Compound & Space group & Theory & Result \\
\hline
gadolinium orthovanadate & #88 & r²SCAN & electric field gradient Vzz at Gd -7.85 ×10²¹ V/m²; EFG asymmetry parameter η at the Gd site 0.00; Gd quadrupolar coupling constant CQ (absolute value) 241 MHz; highest zero-field quadrupole resonance frequency of the Gd nuclei 120 MHz; electric field gradient Vzz at V 4.63 ×10²¹ V/m²; EFG asymmetry parameter η at the V site 0.00 \\
KCu4S3 & P4/mmm & r²SCAN & mean Bader atomic volume of potassium 20.1 Å3; mean Bader atomic volume of copper 12.4 Å3; mean Bader atomic volume of sulfur 22.9 Å3 \\
Ba₃NiO₉Ru₂ & #164 & HSE06 & magnitude of the largest Ni magnetic moment within atomic spheres 1.75 Bohr magnetons; magnitude of the largest Ru magnetic moment within atomic spheres 1.55 Bohr magnetons; magnitude of the largest O magnetic moment within atomic spheres 0.19 Bohr magnetons \\
CsTe₃TmZn & #63 & r2SCAN+rVV10 & average Bader charge of Cs 0.78 e; average Bader charge of Tm 1.81 e; average Bader charge of Zn 0.53 e; average Bader charge of Te -1.04 e \\
Np3HfZr2N6 & C2/m & r²SCAN & atomic volume 13 Å^3/atom \\
Sc4InAlN2 & P-6m2 & r²SCAN & elastic stiffness C11 222 GPa; elastic stiffness C12 61.0 GPa; elastic stiffness C13 51.0 GPa; elastic stiffness C33 227 GPa; elastic stiffness C44 73.9 GPa \\
Ag₃AsSe₄ & #121 & HSE06 with spin–orbit coupling & CBM effective mass 0.10 m0 \\
AgMg₃Pd₃Zn₂ & #189 & r²SCAN & average Bader charge of Mg 1.57 e; average Bader charge of Pd -1.13 e; average Bader charge of Ag -1.19 e; average Bader charge of Zn -0.07 e \\
BiLa₃Ru & #194 & r2SCAN+rVV10 & shortest La–Ru distance 2.77 angstrom; shortest La–Bi distance 3.64 angstrom \\
Ba₂CoO₅Y & #14 & r2SCAN+U & occupation n_2p per O atom 5.2; occupied O 2p band center relative to the valence band maximum -1.90 eV \\
LiCaPO4 & P31c & r²SCAN & elastic stiffness C11 79.2 GPa; elastic stiffness C12 9.2 GPa; elastic stiffness C13 28.5 GPa; elastic stiffness C33 151 GPa; elastic stiffness C44 49.9 GPa; elastic stiffness C15 -4.2 GPa \\
LaAgSn & P-6m2 & r²SCAN & heat of formation -0.6 eV atom⁻¹ \\
In₃Nb₁₃ & #38 & r²SCAN & ρ × λ (worst axis) 16.4 ×10⁻¹⁶ Ω m² \\
AcAlO₆Se & #149 & r²SCAN & CBM effective mass 0.63 m0 \\
Cl₃I₂Rb₆ & #12 & r2SCAN+rVV10 & mean Bader atomic volume of rubidium 33.3 Å3; mean Bader atomic volume of iodine 63.7 Å3; mean Bader atomic volume of chlorine 42.5 Å3 \\
AuCu₂In & #59 & r²SCAN & computed VBM–CBM gap 0.0 eV \\